Computed values

W2Mo5CrN8 in Pm, [010] axis strained uniaxially by -3% / DFT (PBEsol) / unit-cell edge length a: 4.934 Å / length of lattice vector b: 2.736 Å / lattice constant c: 11.28 Å / density ρ: 11.03 g/cm³ / mean nearest-neighbor separation: 2.116 Å / d_min(Mo–first shell): 2.100 Å
BiGaSe2Te in R3m / PBE+D3 / total density of states (TDOS) at E_F: 0.087 states/eV per atom
ordered Sb2Se1.5Te1.5, 2D sheet, ε_biax = +1.5% in plane / HSE06@PBE (remark: doubtful) / CBM depth below vacuum: 4.3 eV
Cs2BaSi4 in Ima2 / r²SCAN+D4 / calculated smallest direct gap: 1.495 eV
GeC in P63/mmc / r2SCAN meta-GGA / calculated smallest direct gap: 0.713 eV
MoReTe4, sheet / DFT (PBEsol) / electronic DOS in a window of about ±0.2 eV centered on the Fermi energy: 0.366 states/eV per atom
Pt2P in P4/nmm / DFT (PBE) / density ρ: 14.75 g/cm³ / mean nearest-neighbor separation: 2.319 Å / unit-cell edge length a: 3.966 Å / lattice constant c: 6.029 Å / mean P-site bond distance (CN = 9): 2.649 Å
A15 V3Co / r2SCAN meta-GGA (remark: doubtful) / electronic DOS in a window of about ±0.2 eV centered on the Fermi energy: 0.629 states/eV per atom
SrAg4SbBi in R3m / SevenNet-0 (machine-learned potential) / bulk modulus B_0: 46 GPa
InSbS2 in P-6m2 / DFT (PBEsol) / calculated electronic band gap: 0.0 eV
HfV2TaN4 in P3m1 / DFT-LDA / electronic DOS in a window of about ±0.4 eV centered on the Fermi energy: 0.403 states/eV per atom
KNaH2Te2 in Pm, uniaxial strain ∥ [010]: +3.6%, transverse dimensions constant / GLLB-SC / direction-averaged hole mass m_h (harmonic mean): 0.867 mₑ
ordered NiGe0.5Si0.5 in Pmc21, (001) plane strained biaxially by +3% / WC / electronic DOS in a window of about ±0.2 eV centered on the Fermi energy: 0.342 states/eV per atom / elastic strain energy: 15.73 meV/atom / mean in-plane normal stress in the tension-positive convention: 5.849 GPa
GaN, [11-20] axis strained uniaxially by -0.5% / DFT (PBE) / avg. transverse strain ε_T: 0.115 %
NbReS2Se2 in R3m, under biaxial strain of +3% in the (0001) plane, other dimensions fixed / PBE+D3(BJ) (remark: doubtful: the average over energy may be far from the value at the Fermi level itself, and can even change the other way) / electronic DOS in a window of about ±0.2 eV centered on the Fermi energy: 0.661 states/eV per atom
Ca5Mn4O9 in Cm / PBE+U / unit-cell edge length a: 17.11 Å / length of lattice vector b: 3.325 Å / lattice constant c: 9.884 Å / β (conventional cell): 124.9 °
cubic SrHfO3 in Pm-3m / PET-OMat-S (machine-learned potential) / total energy with respect to the I4/mcm structure: 27.94 meV/atom
MoS2, sheet / PBE+SOC / calculated electronic band gap: 1.6 eV
TlBiS2 in R-3m / HSE06@PBE / calculated electronic band gap: 0.9 eV [lab value: band gap = 0.4 eV]
ZrCo2 in Fd-3m / RPBE / electronic DOS in a window of about ±0.2 eV centered on the Fermi energy: 1.239 states/eV per atom
WSSe, 2D sheet, ε_biax = -0.75% in plane / HSE06 hybrid DFT (remark: doubtful) / ionization energy: 6.1 eV
PrBiTe2Cl2 in P4mm / MACE-MPA-0+D3(BJ) (machine-learned potential) (remark: without LO-TO splitting) / top zone-centre optical mode: 252 cm^-1
HfW2TiO8 in Cmm2 / DFT-LDA (remark: doubtful: it includes the strain energy of another functional's geometry) / formation enthalpy: -2.8 eV per atom
ordered Mg0.5Zn0.5O in R-3m, uniaxial strain ∥ [0001]: +2.4%, transverse dimensions constant / DFT (PBE) / lowest zone-centre optic mode frequency (negative when imaginary): 134.4 cm^-1 / average ε_∞: 4.134